formula  symmetry  case  theory  remark  result
BaGe$_{3}$Pt  I4mm  $\mathrm{Ga_{Ge}}$ center (5-fold site), substitution level 1/15  DFT-HSE06  -  substitution energy -0.1 eV
Y8Sb3Te4S  R-3m  Ge substituting for Sb, 1 in 6  HISS  -  density of states within about 0.4 eV of the Fermi level 0.348 states/eV per atom
Ge$_{2}$OSc$_{4}$  I4/mmm  $\mathrm{In_{Ge}}$ center, substitution level 1/10  PET-OMAD-S (machine-learned potential)  -  substitution energy 1.0 eV
Ni$_{5}$Sc  P6/mmm  -  vdW-DF-cx  doubtful: it includes the strain energy of another functional's geometry  formation energy -0.3 eV per atom
MoSe$_{4}$Ta  Pm  freestanding sheet, 3-layer slab  HSE12s  -  calculated band gap 0.0 eV
MgB$_{2}$ (magnesium diboride)  -  (10-11)-oriented film, thickness: approx. 11 Å  MS1  -  density of states within about 0.2 eV of the Fermi level 0.254 states/eV per atom
CsMgTe$_{2}$Tl  C2/m  -  optPBE-vdW  doubtful: it includes the strain energy of another functional's geometry  formation energy -0.8 eV per atom
CuGe$_{2}$Pd$_{8}$  Immm  (001) face, 5.7 Å thin film  DFT-r2SCAN  -  work function 5.1 eV
AuPt$_{3}$Si$_{4}$Sr$_{2}$  P-4m2  $\mathrm{Li_{Au}}$ center, substitution level 1/4  DFT-HSE06  -  substitution energy 0.0 eV
CrS$_{6}$Ta$_{2}$  C2/m  freestanding sheet, 2-layer slab  HSE06+D3(BJ)  -  density of states within about 0.2 eV of the Fermi level 0.214 states/eV per atom; spin polarisation near the Fermi level -47.17 %; largest spin moment on one atom 2.822 μB
InN$_{2}$Sc  Pmmm  $\mathrm{Li_{i}}^{0}$ center, supercell size: 24 atoms  DFT-HSE06  -  calculated widest gap near the Fermi level 2.043 eV; calculated gap between filled and empty levels 0.000 eV
Au$_{2}$BrCs$_{3}$  P4/mmm  (110) face, 11.9 Å thin film  DFT (LDA)  -  ionization potential 4.3 eV
Li$_{6}$O$_{8}$SbV  P2  -  DFT (LDA)  doubtful: it includes the strain energy of another functional's geometry  energy of mixing from Li3VO4 and Li3SbO4 in the P2/c structure 13.28 meV/atom
Cr$_{2}$NPtW  P4/mmm  $\mathrm{V_{W}}^{0}$ center, supercell size: 40 atoms  DFT-r2SCAN  -  density of states within about 0.4 eV of the Fermi level 0.616 states/eV per atom; net spin moment of the cell 0.006 μB; largest spin moment on one atom 2.467 μB
CdTe$_{2}$Zn  P3m1  -  TASK  -  calculated band gap 2.1 eV
MnO$_{6}$PbTe  P312  (11-20) face, 7.7 Å thin film  DFT-r2SCAN  not the ground state  ionization potential 6.6 eV